DFT results

Q: What does LDA give for GaAlSe3 (space group Cc) (remark: doubtful: it includes the strain energy of another functional's geometry)?
A: The enthalpy of formation is -0.67 eV atom⁻¹.

Task: estimate the PBEsol result for Mo substituting for In (Mo_{In}) (site 1 of 2) in InSb-IV (space group No. 63) (1 in every 12 substituted).
Answer: electronic density of states near the Fermi level (within about 0.4 eV) 0.439 states/eV per atom, spin polarisation in the vicinity of the Fermi level 2.10 %, net μ_spin per cell 2.073 Bohr magnetons and highest spin magnetic moment among all atomic sites 1.767 Bohr magnetons

Q: What does r2SCAN give for a neutral P vacancy (V_{P}) (next to 4 Al) in ordered Ga0.25Al0.75P (space group No. 38) (32-atom supercell, elemental reference states)?
A: The E_form is 4.68 eV.

Q: What does WC give for Pd5CuGa6 (space group No. 12)?
A: The electronic density of states near the Fermi level (within about 0.4 eV) is 0.292 states/eV per atom.

Task: estimate the HSE06 result for Hf substituting for Ta (site 2 of 2) in Ta2NbWSi8 (space group P2/m) (1 in 8) (remark: doubtful).
Answer: electronic density of states near the Fermi level (within about 0.4 eV) 0.210 states/eV per atom

Task: estimate the HSE06 result for P substituting for Se in Y4AsSe3 (space group Pm-3m) (1 in 12).
Answer: electronic density of states near the Fermi level (within about 0.4 eV) 0.364 states/eV per atom

Task: estimate the r²SCAN+rVV10 result for CoCu2Al3 (space group No. 156).
Answer: total magnetic moment per atom 0.15 Bohr magnetons per atom

Q: What does PET-OMAD-S (machine-learned potential) give for Ba2LaRu6Sb6 (space group Fmmm)?
A: The mean atomic volume is 22.6 Å3/atom.

Task: estimate the MACE-MPA-0 (machine-learned potential) result for the (11-20) facet of Ta3AsP2 (space group No. 187) (thickness t = 5.0 Å).
Answer: γ_surf 1.76 J/m²

Task: estimate the r2SCAN result for LaPt3Sn (space group P4mm).
Answer: electronic density of states near the Fermi level (within about 0.4 eV) 0.399 states/eV per atom

Task: estimate the r2SCAN result for the (100) surface of WPtNi (space group I4mm) (6.8 Å film).
Answer: electronic density of states near the Fermi level (within about 0.2 eV) 0.704 states/eV per atom, spin polarisation in the vicinity of the Fermi level -9.01 % and highest spin magnetic moment among all atomic sites 0.611 Bohr magnetons

Task: estimate the PBEsol result for the (11-20) surface of SnGe3S2Se2 (space group R3m) (3.9 Å film).
Answer: ionization energy 4.89 eV

Q: What does PBEsol give for the (100) facet of RbNbAsO5Cl (space group No. 129) (thickness t = 13.4 Å)?
A: The ionization energy is 7.50 eV.

Task: estimate the PBEsol+DMFT result for Mn3Ru3ZnP4 (space group No. 187).
Answer: maximum dynamically screened moment of a d shell in the paramagnetic state 2.349 Bohr magnetons and largest instantaneous d-electron local moment 2.862 Bohr magnetons

Q: What does r2SCAN give for Ge substituting for Al (Ge_{Al}) (5-fold site) in CaPt4Al6 (space group No. 187) (1 in every 18 substituted)?
A: The substitution energy E_sub is 1.03 eV.

Q: What does PBEsol give for Ti3Ta3Ge4 (space group No. 38)?
A: The mean atomic volume is 15.9 Å3/atom.